PtCo3 [Pm-3m] by PBEsol+DMFT => computed band gap 0.00 eV
Li2PtH6 [Fm-3m], under uniaxial strain of +2% in the [110] direction by TASK => computed band gap 3.89 eV
Na2SnBrI3 [I4mm], at p = 1.5 GPa by DFT (r2SCAN) => computed band gap 0.82 eV
In2TiSe3 [P21/m] by hybrid DFT (HSE06) => computed band gap 0.00 eV